DFT results

Compound  System  Functional  Remark  Result
bare Ru(0001) slab  reaction Ru(tmm)(CO)3 → Ru(tmm)(CO)2* + CO* (Ru(tmm)(CO)3 = tricarbonyl(trimethylenemethane)ruthenium) at a full inhibitor layer of acetic acid (bound by AcOH → C2H3O2* + ½ H2; 7.6 per nm²), less one molecule per cell,, in-plane cell area 1.57 nm², pressure of the gas 10 Pa  transition-state theory on optB88-vdW//r2SCAN+rVV10  not checked against measurements; from a constrained structure, not a true saddle; the inhibitors move aside, over an unknown barrier; with estimated vibrations  log10 of the rate constant of the reaction from the adsorbed state in s⁻¹ (250 °C) -18.2
a-SiO₂ (4.1 OH/nm²)  reaction [C4H10O2Si]H* + Hf(NMe2)4 → [C4H10O2Si]Hf(NMe2)3* + HNMe2 (Hf(NMe2)4 = tetrakis(dimethylamido)hafnium) at a full inhibitor layer of butyltrihydroxysilane (bound by Si(nBu)(OH)3 + H* → SiC4H11O2* + H2O; 2.8 per nm²), less one molecule per cell,, in-plane cell area 1.45 nm², pressure of the gas 10 Pa  transition-state theory on rev-vdW-DF2//r2SCAN+rVV10  not checked against measurements; from a constrained structure, not a true saddle; one patch of a glass that a learned potential made; the slab has a lower form; with estimated vibrations  log10 of the rate constant of the reaction from the adsorbed state in s⁻¹ (250 °C) 12.6
a-Al₂O₃ (7.2 OH/nm²)  reaction WF6 → WF5* + F* at a full inhibitor layer of acetic acid (bound by AcOH + OH* → C2H3O2* + H2O; 5.4 per nm²), in-plane cell area 1.11 nm², pressure of the gas 10 Pa  transition-state theory on optB88-vdW//r2SCAN+rVV10  not checked against measurements; from a constrained structure, not a true saddle; one patch of a glass that a learned potential made; the reference layer relaxed to a lower form; the slab has a lower form; with estimated vibrations  log10 of the rate constant of the reaction from the adsorbed state in s⁻¹ (400 °C) -0.2
bare W(110) slab  reaction HfI4 → HfI3* + I* at a full inhibitor layer of butylphosphonic acid (bound by BuPO3H2 → PC4H10O3* + ½ H2; 5.4 per nm²), in-plane cell area 1.48 nm², pressure of the gas 10 Pa  transition-state theory on rev-vdW-DF2//r2SCAN+rVV10  not checked against measurements; from a constrained structure, not a true saddle; with estimated vibrations  log10 of the rate constant of the reaction from the adsorbed state in s⁻¹ (250 °C) -68.2
a-Si₃N₄ surface bearing 4.3 NH₂ groups and 4.3 NH groups per nm²  reaction NH2* + EtOH → OEt* + NH3 (EtOH = ethanol), in-plane cell area 1.16 nm², pressure of the gas 10 Pa  transition-state theory on rev-vdW-DF2//r2SCAN+rVV10  this method missed its lab check on sticking probabilities; its edge-sharing tetrahedra may be unusually reactive; one patch of a glass that a learned potential made; the slab has a lower form; with estimated vibrations  log10 of the rate constant of the reaction from the adsorbed state in s⁻¹ (250 °C) -3.6
a-HfO₂ (6.7 OH/nm²)  reaction HfCpCl3 → Hf(C5H5)Cl2* + Cl* (HfCpCl3 = trichloro(cyclopentadienyl)hafnium), in-plane cell area 1.19 nm², pressure of the gas 10 Pa  transition-state theory on ωB97M-V//r2SCAN+rVV10  r2SCAN+rVV10 missed its lab check on sticking probabilities; one patch of a glass that a learned potential made  log10 of the rate constant of the reaction from the adsorbed state in s⁻¹ (250 °C) 5.7
amorphous Ta2O5 with 4.7 OH per nm²  reaction C4H12NSi* + H2O → C4H13NOSi + H* at a full inhibitor layer of bis(dimethylamino)dimethylsilane (bound by SiMe2(NMe2)2 + H* → SiC4H12N* + C2H7N; 3.1 per nm²), 1.27 nm² cell, gas at 10 Pa  transition-state theory on HSE06-D3(BJ)//r2SCAN+rVV10  r2SCAN+rVV10 missed its lab check on layers' densities and losses; a higher saddle may lie on the way; one patch of a glass that a learned potential made; the slab has a lower form; with estimated vibrations  log10 of the rate constant of the reaction from the adsorbed state in s⁻¹ (250 °C) -4.4
(2×1) oxygen-covered Mo(110) surface (½ ML in threefold sites)  reaction aniline → NHPh* + H* (by N-H scission, with the H going to the surface's O), in-plane cell area 1.12 nm², pressure of the gas 10 Pa  transition-state theory on rev-vdW-DF2//r2SCAN+rVV10  this method missed its lab check on sticking probabilities; with estimated vibrations  log10 of the rate constant of the reaction from the adsorbed state in s⁻¹ (250 °C) 6.3
bare Cu(111) slab  reaction PhSH → SH* + C6H5* (PhSH = benzenethiol), in-plane cell area 0.88 nm², pressure of the gas 10 Pa  transition-state theory on optB88-vdW//r2SCAN+rVV10  r2SCAN+rVV10 missed its lab check on sticking probabilities; with estimated vibrations  log10 of the rate constant of the reaction from the adsorbed state in s⁻¹ (250 °C) 2.0